Crystal & Case & Functional & Remark & Core-level Si 2p3/2 binding energy (from the vacuum level of the adsorbate-free surface, calibrated to one measured line) [eV] & Core-level Si 2p3/2 binding-energy shift (relative to the substrate's own line) [eV] \\
\hline
bare Si(100), with buckled dimers (p(2×2)) & surface Si atom (bonded to 3 Si, and to O of the adsorbate; 1.4 Å below the adsorbate-free surface's top heavy atom) beside reacted N2O (split into N2 (with no bond to the surface) and O (on Si)), coverage 0.85 per nm² & HSE06 ΔSCF on r2SCAN+rVV10 geometries & other products may be lower & 105.08 & 0.79 \\